HfAu5Zn4 intermetallic [P4/mmm, no. 123], (110) facet, 6.6 Å film / HSE06 hybrid DFT (remark: doubtful: it includes the strain energy of another functional's geometry) / surface energy σ: 1.03 J/m^2
indium gallium phosphide (In3Ga2P5) [Imm2, no. 44], (100) facet, 8.0 Å film / WC (remark: doubtful: it includes the strain energy of another functional's geometry) / surface energy σ: 0.72 J/m^2
Ti6Ru5Ir [Immm], (001) surface, 19.4 Å film / MS-PBEl (remark: doubtful: it includes the strain energy of another functional's geometry) / surface energy σ: 2.68 J/m^2
barium tin oxide (BaSn2O3) [C2/c, no. 15], (110) facet, 5.0 Å film / HSE06 hybrid DFT / surface energy σ: 0.19 J/m^2
potassium lithium fluoride (KLi2F3) [I4/mmm, no. 139], (100) facet, 3.8 Å film / PET-MAD-S 1.6 (machine-learned potential) / surface energy σ: 0.52 J/m^2
magnesium yttrium nickel silicide (MgYNi2Si2) [P-3m1, no. 164], (10-10) facet, 13.9 Å film / MACE-MPA-0 (machine-learned potential) / surface energy σ: 1.84 J/m^2
Ni2HfGe2 [P4/nmm], (100) surface, 5.6 Å film / GGA-PBEsol / surface energy σ: 1.81 J/m^2
Mn5Fe2 intermetallic [C2/c, no. 15], (100) facet, 10.7 Å film / PET-OMat-S (machine-learned potential) / surface energy σ: 2.89 J/m^2